DFT results

1. Ir in Fm-3m, cubic, decohesion at a (111) layer of scandium atoms substituting for iridium, 3.91 Sc per nm² or 1 per 4 primitive cells of the plane, neutral cell, cut between atomic planes 2.22 Å apart: PBEsol on rescaled r²SCAN geometries (remark: not checked against measurements) relaxed W_sep (total for the two surfaces) 5.11 J/m²
2. Mo in Im-3m, cubic, decohesion at a (100) layer of silicon atoms substituting for molybdenum, 2.52 Si per nm² or 1 per 4 primitive cells of the plane, neutral cell, cut between atomic planes 1.58 Å apart: PBEsol on rescaled r²SCAN geometries (remark: not checked against measurements; may be of another magnetic state) relaxed W_sep (total for the two surfaces) 6.56 J/m²